Calculated properties

Task: estimate the r2SCAN result for Hf-site Zn near the a-HfO2/a-InGa3Zn2O8 interface (d = 1.0 Å from interface 1 into a-HfO2, local coordination 5 × O) (remark: one site in one model; a metastable level in HSE06; the glass itself may hold the carrier; not converged with the cell's size; the same calculation in HSE06 missed its lab check).
Answer: thermodynamic charge-state transition energy (-1/-2) measured from the valence band top of amorphous InGa3Zn2O8 0.70 eV

Q: What does r2SCAN give for oxygen-vacancy–sulfur complex near the interface of an amorphous Al2O3 film on amorphous InGa3Zn2O8 (within non-crystalline Al2O3, 0.7 Å from interface no. 1) (remark: one site in one model; a metastable level in HSE06; the passivant doesn't stay bonded at the defect; includes a wider rearrangement of the stack; an unsure charge correction; its depth differs with its charge; the same calculation in HSE06 missed its lab check)?
A: The thermodynamic charge-state transition energy (+5/+4) measured from the valence band top of amorphous InGa3Zn2O8 is 0.55 eV.